Simulation summary

Task: estimate the r2SCAN+rVV10 result for the etch step (*O)3SiH + HCl(g) → (*O)3SiCl + H2(g) (HCl replacing H) on α-cristobalite SiO$_2$(101) surface with 4.9 single silanols/nm² (simulation box with 1.63 nm² in-plane area) (remark: this method missed its lab check on barriers).
Answer: E$_a$ (from the adsorbed state) 1.71 eV, ΔE‡ measured from the separated reactants 1.22 eV and reverse barrier height measured from the adsorbed product state 2.24 eV

Task: estimate the ωB97M-V//ωB97X-D3(BJ) result for BH(NH$_2$)⁻(g) → BH⁻(g) + NH$_2$(g) (remark: not checked against measurements; more diffuse functions might bind the anion more; the ion is at best metastable).
Answer: reaction energy for dissociation at 0 K 4.76 eV

Task: estimate the r2SCAN on r2SCAN+rVV10 geometries result for a C atom (bonded to 3 H and C; one of 2 alike) of intact adsorbed SiH3(NEt2) on amorphous Al$_2$O$_3$ surface at a coverage of 7.2 OH per nm² (at a coverage of 0.90/nm²) (remark: one small patch, and a learned potential made the glass; the surface is metastable, as it has a lower form).
Answer: ground-state q$_{Bader}$(C) -0.04 e, Bader atomic charge q(C) in the core-hole final state, hole charge counted -1.09 e, Bader electrons gained by the adsorbate upon core-hole creation (overestimates the charge transfer) 0.08 and initial-state ΔBE(C 1s) range across like atoms (max − min) 0.33 eV

Task: estimate the r2SCAN+rVV10 result for the coincidence interface of Al(111) with Al-terminated α-Al2O3(0001) (matched at 3:1 surface cells, rotated by 30°, Al2O3 strained by 2.8% and 2.8%) (remark: the same calculation in r2SCAN missed its lab check; an idealized interface).
Answer: W$_{ad}$ 1.21 J/m² and work of separation with each face keeping its interfacial atoms 1.84 J/m²

Task: estimate the rev-vdW-DF2 result for cyclo[C(C(CH)(CH2))CCHC(CH2)CHCH] adsorbed on Ru(10-15).
Answer: q$_{ads}$ (Bader) -1.34 e, work function shift on adsorption at 1 adsorbate per 1.69 nm² -0.51 eV and largest harmonic frequency of the adsorbed species 3081 1/cm

Q: What does harmonic transition-state theory on optB88-vdW//rev-vdW-DF2 give for the reaction MoCp2* → Mo(Cp)* + (Cp)* on Mo(111) (remark: the same calculation in rev-vdW-DF2 missed its lab check on barriers)?
A: The log10 of the forward rate constant in s⁻¹ at 200 °C is 8.0, the log10 of the forward rate constant in s⁻¹ at 300 °C is 8.8, the log10 of the forward rate constant in s⁻¹ at 400 °C is 9.5 and the log10 k$_b$ (s⁻¹ per site, unit coverages) at 300 °C is 1.9.

Q: What does ωB97M-V/C-PCM//B3LYP-D4 give for the aqueous cleavage of the Si-O bond of Si(CH3)2F-OSiH3 (a cluster model of a low-k organosilicate) by HF (3 further explicit waters, etchant at 1 mol/L, associative path) (remark: this method missed its lab check)?
A: The largest free energy barrier at 25 °C measured from the reactants or any preceding minimum is 78.2 kJ/mol and the log10 of the reaction rate per bond in 1/s from the Eyring equation at 25 °C with 1 M etchant is -0.9.

Task: estimate the LAK on r2SCAN geometries result for an In atom (bonded to 5 O at 2.09 to 2.16 Å) in a-InGaZnO$_4$ at a low density of 5.53 g/cm³ (defect-free, melt-quenched sample 4) (remark: such values missed their lab check, which had only other elements; a learned potential made the glass).
Answer: C_Q (e²qQ/h) of ¹¹⁵In 215 MHz

Q: What does r2SCAN + Boltzmann transport with a constant mean free path give for ZrRu2 (P63/mmc) (r2SCAN structure) (remark: this method missed its lab check; the mean Hall coefficient's sign depends on the scattering that is assumed; the bands' parts of the mean Hall coefficient nearly cancel, so unequal scattering could change even its sign)?
A: The ordinary Hall coefficient for B ∥ a and ω$_{cτ}$ ≪ 1 at 295 K (R$_H$ < 0 for electrons) is 1.36 ×10⁻¹⁰ m³/C, the ordinary part of the weak-field Hall coefficient at 295 K for H//c (R$_H$ < 0 if electron-like) is -1.80 ×10⁻¹⁰ m³/C and the directionally averaged low-field Hall coefficient R$_0$ at T = 295 K is 0.308 ×10⁻¹⁰ m³/C.

Q: What does r2SCAN-D4//PBE0-D3(BJ) give for the gas-phase reaction [ZrCl4]2 → 2 ZrCl4 (remark: not checked against measurements)?
A: The Δ$_{diss}$H(298 K) is 35.3 kJ/mol.

Q: What does DD-PBE0 on HSE06 geometries give for a Co-for-Si substitution (Co$_{Si}$) in 4H-SiC (polytype: 4H, defect charge: -2, total spin: 3/2, Si site: hexagonal, approx. defect point group: C3v)?
A: The summed spin population Σρ(C) is 0.42 electrons, the summed spin population Σρ(Co) is 2.36 electrons and the summed spin population Σρ(Si) is 0.22 electrons.

Task: estimate the r2SCAN result for F on O's site next to interstitial H in MgO (Fm-3m) (charge 0) (remark: such values missed their lab check, which had only other elements; the frozen core may make Mg's shifts 10 to 20% too large).
Answer: initial-state Mg 2p core-level binding-energy shift relative to the perfect crystal, averaged over 3 atoms 2.1 Å from the defect center 0.01 eV, initial-state Mg 2p core-level binding-energy shift relative to the perfect crystal, averaged over 3 atoms 2.4 Å from the defect center 0.10 eV, initial-state ΔBE(Mg 2p) vs. defect-free crystal (single atom at r = 3.5 Å from defect center) 0.07 eV, initial-state ΔBE(Mg 2p) vs. defect-free crystal (single atom at r = 3.8 Å from defect center) 0.02 eV and initial-state Mg 2p core-level binding-energy shift relative to the perfect crystal, averaged over 2 atoms 4.6 Å from the defect center -0.13 eV